DFT results

tetragonal YZrP2 [P4/mmm, tetragonal]; HISS; electronic DOS in a window of about ±0.2 eV centered on the Fermi energy 0.262 states/eV per atom; average electron speed at the Fermi level 8.861 10⁵ m/s
tetragonal Al3PSb2 [I-4m2, tetragonal], (001) biaxial strain, ε = -3%; HSE06; calculated minimum direct band gap 1.408 eV
hexagonal AlB2N3 [P6_3mc, hexagonal], (0001) biaxial strain, ε = -1.5%; r2SCAN; a-axis lattice constant 2.707 Å; c lattice constant 13.64 Å; density ρ 3.477 g/cm³; average nearest-neighbour interatomic distance 1.593 Å; minimum first-shell distance around B 1.522 Å; longest center-to-vertex distance in the B coordination polyhedron 1.654 Å
rhombohedral In3Ga2As4Sb [R3m, rhombohedral]; PBEsol; VRH shear modulus G 28.33 GPa; modulus of elasticity (Hill average) 72.58 GPa; elastic constant C11 96.90 GPa; elastic constant C12 34.75 GPa; elastic constant C13 31.11 GPa; elastic constant C33 109.9 GPa